Calculations on an In vacancy in cubic indium oxide (charge +2, spin 3/2, on the In site with 6 O at a mean 2.19 Å, about C2 symmetry, nucleus: In with 6 O at 2.13 to 2.20 Å, 2.17 Å from the atom with the most spin, mean of 2 alike) with HSE06 (remark: a lower, rearranged state exists; the state is in doubt; the ground state is unsure; the isotropic part lacks core polarization) yield an isotropic part of the ¹¹⁵In hyperfine interaction of -39.4 MHz and an axial hyperfine parameter b for indium-115 (with A∥ = a + 2b) of 0.31 MHz.

With PBEsol on HSE06 geometries, we obtain for a zinc divacancy in IGZO [P2/m, #10] (Ga and Zn ordered in rows, charge -1, spin 1/2, about C1 symmetry, nucleus: In with 6 O at 2.08 to 2.27 Å, 2.27 Å from the atom with the most spin) (remark: the isotropic part lacks core polarization) an isotropic part of the ¹¹⁵In hyperfine interaction of -49.6 MHz and an axial hyperfine parameter b for indium-115 (with A∥ = a + 2b) of 2.65 MHz.